First-principles data

ωB97M-V/SMD//B3LYP-D4 run on second intermediate in the aqueous cleavage of the In-O bond of In(OH)2(H2O)-OSi(OH)3 (a cluster model of a silicate of In) by H3PO4, 3 further explicit waters, etchant at 1 mol/L, a path on which the metal first binds the new group; at this point: with the bond whole and a new group other than water on the metal finished: WBI of the In–O bond to the leaving group = 0.27, IAO atomic charge at the In centre = 1.59 e, IAO charge q(O) of the leaving atom = -0.89 e